Formula & Case & Functional & Remark & Result \\
\hline
amorphous InGaZnO4 & Zn atom (bonded to 4 O; 3.49 Å from the defect) at interstitial H (charge -1; as H on metal; nearest metals Zn at 1.8 Å, Ga at 1.8 Å, In at 2.1 Å, In at 2.7 Å and Zn at 3.1 Å) & r²SCAN & not checked against measurements; a learned potential made the glass; usually not the lowest form at this charge; without the cell's charged background, about 0.2 eV higher per unit of positive charge; with the core hole its sign may differ & Zn 1s binding energy shift without final-state effects, relative to the Zn average in the defect-free film -0.02 eV; initial-state ΔBE(Zn 1s) vs. the same atom without the defect -0.07 eV \\
Q³ α-cristobalite SiO$_{2}$(101) surface (4.9 SiOH nm⁻²) & band of the antisymmetric Si-Cl stretch of Cl bonded to Si (2 modes per cell) at the reacting site after the step O-H* + Si(nPr)Cl3 → O-SiCl3* + C3H8, computational cell 1.6 nm² in area & r2SCAN+rVV10 & such values missed their lab check in r2SCAN+rVV10; the product may have lower forms & intensity-weighted ⟨ν̃_harm⟩ 611 1/cm; harmonic freq. (deuterated, H → D) 606 1/cm \\